Formula	Case	Method	Remark	Result
freestanding (110)-oriented tetragonal Hf$_{0.5}$Zr$_{0.5}$O$_2$ (P42/nmc) thin film with a thickness of 2 cation layers	2 O replaced (2 F for each) per 26 Å² surface cell per side, layer-by-layer Hf/Zr ordering, indices of the 3.6 × 3.6 × 5.2 Å bulk cell	r²SCAN+rVV10	not checked against measurements; the film left that phase as it relaxed, and what it became depends on the search	surface excess energy per unit area, averaged over the top and bottom surfaces and referenced to the crystal and free HF and H$_2$O at 0 K -1.506 J/m²; energy measured from bulk monoclinic (P21/c) and reservoirs of free HF and H$_2$O at 0 K -1137.6 meV per cation; magnitude of the vacuum potential step across the slab 0.00 eV
substrate-free ZrO$_2$ film with a thickness of 8 cation layers, cut parallel to the (101) plane of the polar Pca21 crystal	P ∥ c, 2 H$_2$O(ads) per face, 37 Å² cell	one-shot HSE06 on r²SCAN+rVV10 orbitals and geometries	not checked against measurements; includes the effect of the field from its faces' net charge; it may have no barrier to the lower form; only metastable	surface excess energy per unit area relative to the parent crystal and gaseous H$_2$O at 0 K, averaged over both sides 0.423 J/m²; energy above the monoclinic bulk (space group P21/c), with H$_2$O referenced to the free molecule at 0 K 184.7 meV per cation
substrate-free HfO$_2$ film with a thickness of 4 cation layers, cut parallel to the (011) plane of the polar Pca21 crystal	bulk P ∥ c, 1×2 cell, 1 × (O²⁻ addition at the +P face, O²⁻ removal at the −P face) per 74 Å² cell, ±P as cut	one-shot HSE06 on r²SCAN+rVV10 orbitals and geometries	not checked against measurements; the film left that phase as it relaxed, and what it became depends on the search	surface excess energy per unit area relative to the parent crystal, averaged over both sides 1.426 J/m²; energy with respect to the bulk monoclinic (P21/c) phase 898.3 meV per cation; energy change relative to the bare film per pair of surface charges added (negative = favorable) -2.711 eV
a free-standing (0001) film of 7 cation layers cut from wurtzite (P63mc) GaN	bare	LDA on r²SCAN+rVV10 geometries	not checked against measurements; unsure, as the film's gap is nearly or fully closed in r2SCAN+rVV10; includes the effect of the field from its faces' net charge	surface excess energy per unit area relative to the parent crystal, averaged over both sides 3.244 J/m²; energy relative to bulk wurtzite (P63mc) 508.0 meV per cation